Relaxed structures from a DFT study of the reaction Al(C2H5)3* → Al(C2H5)2* + C2H5* on Al-terminated Al3Ti(110) precovered with 2.9 N(CH3)2 per nm²

They can include metastable forms and reference structures, such as a clean host or a free molecule. Learned potentials proposed many of the starting structures, and made any amorphous part.

A slab (Al66C8H24N4Ti18), relaxed in rev-vdW-DF2 with the first 48 atoms held:
120
Lattice="10.842 0 0 -2.7105 12.9145 0 0 0 27.5" pbc="T T F"
Al 1.355 2.152 6
Al 4.066 2.152 6
Al 6.776 2.152 6
Al 9.487 2.152 6
Al -1.355 6.457 6
Al 1.355 6.457 6
Al 4.066 6.457 6
Al 6.776 6.457 6
Al -1.355 10.762 6
Al 1.355 10.762 6
Al 4.066 10.762 6
Al 6.776 10.762 6
Al 0 0 7.355
Ti 2.711 0 7.355
Al 5.421 0 7.355
Ti 8.132 0 7.355
Ti 0 4.305 7.355
Al 2.71 4.305 7.355
Ti 5.421 4.305 7.355
Al 8.132 4.305 7.355
Al 0 8.61 7.355
Ti 2.711 8.61 7.355
Al 5.421 8.61 7.355
Ti 8.131 8.61 7.355
Al 1.355 2.152 8.71
Al 4.066 2.152 8.71
Al 6.776 2.152 8.71
Al 9.487 2.152 8.71
Al -1.355 6.457 8.71
Al 1.355 6.457 8.71
Al 4.066 6.457 8.71
Al 6.776 6.457 8.71
Al -1.355 10.762 8.71
Al 1.355 10.762 8.71
Al 4.066 10.762 8.71
Al 6.776 10.762 8.71
Ti 0 0 10.066
Al 2.711 0 10.066
Ti 5.421 0 10.066
Al 8.132 0 10.066
Al 0 4.305 10.066
Ti 2.71 4.305 10.066
Al 5.421 4.305 10.066
Ti 8.132 4.305 10.066
Ti 0 8.61 10.066
Al 2.711 8.61 10.066
Ti 5.421 8.61 10.066
Al 8.131 8.61 10.066
Al 1.347 2.145 11.426
Al 4.073 2.141 11.426
Al 6.769 2.144 11.428
Al 9.492 2.146 11.429
Al 1.349 6.455 11.404
Al 4.07 6.457 11.41
Al 6.785 6.455 11.412
Al 9.474 6.455 11.417
Al -1.343 10.756 11.411
Al 1.347 10.753 11.413
Al 4.062 10.759 11.411
Al 6.776 10.761 11.397
Ti 2.711 0.008 12.706
Ti -0.002 4.348 12.729
Ti 5.41 4.33 12.718
Ti 8.127 8.659 12.711
Ti 8.13 0.002 12.775
Ti 2.717 8.616 12.772
Al 8.128 4.315 12.928
Al -0.011 8.611 12.877
Al -2.699 12.911 12.892
Al 2.702 12.906 12.891
Al 2.706 4.279 13.043
Al 5.435 8.605 12.983
Al 1.353 6.459 14.049
Al 6.771 10.774 14.042
Al 1.371 2.073 14.143
Al 4.045 2.07 14.14
Al 6.787 2.137 14.141
Al 9.47 2.133 14.146
Al 6.733 6.426 14.107
Al 4.05 6.461 14.059
Al 9.481 6.47 14.134
Al -1.35 10.727 14.132
Al 1.382 10.732 14.116
Al 4.08 10.754 14.063
N -0.002 2.072 15.629
N 5.418 2.073 15.625
N 8.078 6.473 15.608
N 0.041 10.624 15.62
H 0.043 8.506 15.823
H 8.024 8.592 15.801
H 0.111 4.181 15.877
H 5.287 4.182 15.873
H 2.834 12.885 15.909
H 8.028 12.882 15.906
H 8.142 4.379 15.963
H 0.006 12.719 15.969
C 7.943 7.694 16.431
C 0.143 9.406 16.447
C -0.107 0.89 16.505
C 5.54 0.895 16.504
C 0.108 3.267 16.49
C 5.29 3.267 16.485
C 8.1 5.322 16.528
C 0.034 11.778 16.54
H 6.96 7.712 16.938
H 1.124 9.366 16.955
H 6.484 0.939 17.079
H 9.794 0.922 17.085
H 1.046 3.236 17.077
H 4.345 3.229 17.061
H 0.736 0.861 17.216
H 4.701 0.86 17.22
H 6.126 3.315 17.204
H 10.104 3.312 17.199
H 7.195 5.319 17.161
H 8.98 5.38 17.193
H 8.729 7.723 17.204
H -0.647 9.399 17.218
H -0.847 11.732 17.204
H 0.937 11.768 17.175
